Calculated properties

[r2SCAN on r2SCAN+rVV10 geometries] α-cristobalite SiO2(101) with 4.9 single silanols per nm², surface O atom (bonded to Si, and to Si of the adsorbate; level with the adsorbate-free surface's top heavy atom) beside the adsorbed product of the step O-SiH2I* + O3 → O-SiHI(OOOH)* (earlier: SiH2I2 binds at O-H and loses I as HI), coverage 0.61 per nm² (remark: the product may have lower forms): ground-state Bader charge of O = -1.63 e, QTAIM charge of O in the presence of the core hole, including the hole's charge = -0.92 e
[HSE06] beta-Ga2O3 (space group C2/m), Be on Ga's site next to C on O's site, in its lowest form at each charge (remark: the pair may not be bound; not checked against measurements): ε(+1/-1) − E_VBM at ΔV/V = -1.5% (hydrostatic) = 3.153 eV, ε(+1/-1) − E_VBM at ΔV/V = +1.5% (hydrostatic) = 3.238 eV, Fermi level above E_V at which the stable charge state changes between +1 and -1, with -2% biaxial strain in the (001) plane = 3.346 eV, Fermi level above E_V at which the stable charge state changes between +1 and -1, with +2% biaxial strain in the (001) plane = 3.000 eV, ε(+1/-1) − E_VBM under [100] uniaxial stress at -1% strain = 3.233 eV, ε(+1/-1) − E_VBM under [100] uniaxial stress at +1% strain = 3.159 eV
[r2SCAN+rVV10] anion-substituted WZ Zn0.67Mg0.33O ([Se] = 4.17% of anions), stress-free, one quasi-random Zn32Mg16O46Se2 cell, lowest unconstrained path found for polarization reversal in 48 formula units: transition-state cell volume normalized per cation site = 24.55 Å^3, ratio of lattice constants c/a at the transition state = 1.584, calculated band-gap energy (at the transition state) = 1.9 eV
[TASK] B_Si + H near the Si3N4/Si(001) interface, 9.3 Å into the Si from interface 1 (remark: one site in one model; one charge is only metastable; the same calculation in HSE06 missed its lab check): 0/-1 CTL with respect to the VBM of Si = 1.13 eV
[optB88-vdW//rev-vdW-DF2] the reaction CHCHC* → CHC* + CH* on Si-terminated Mo5Si3(110) (remark: not checked against measurements): ΔE of reaction with adsorbates at infinite separation = 0.08 eV
[transition-state theory on r2SCAN+rVV10] isolated Fe adatom on Cu(110) (remark: this method missed its lab check on barriers; the adatom is metastable, as it's lower once it enters or rearranges the surface; a lower route may have been missed; the prefactor is assumed, and may be tenfold off): single-path rate of place exchange between adatom and surface atom at 25 °C = 200000 s⁻¹, single-path rate of place exchange between adatom and surface atom at 100 °C = 5.5e+06 s⁻¹, single-path rate of place exchange between adatom and surface atom at 250 °C = 2.4e+08 s⁻¹, single-path rate of place exchange between adatom and surface atom at 400 °C = 2e+09 s⁻¹
[rev-vdW-DF2] RhCl3(ads) on H-precovered Rh(111) with an H areal density of 11.9 × 10^14 cm⁻², 1.01 nm² cell: shortest Rh(adsorbate)–Rh(surface) bond length = 2.56 Å, shortest Cl–Rh bond length between adsorbate and surface = 2.44 Å, r_max(Rh–Cl), adsorbate-internal bonds = 2.38 Å
[B3LYP-D4/C-PCM] the intermediate in the aqueous oxidation of the Si-Ge bond of Si(GeH3)3-GeH3 (a cluster model of SiGe) by H2O2 with F⁻, 3 further explicit waters, etchant at 1 mol/L, its parts already together, multistep oxidation; at this point: adduct: internuclear distance of the scissile Si–Ge bond to the leaving group = 2.575 Å, new Si–O bond length = 1.925 Å, entering group–reaction centre–leaving group bond angle = 175 °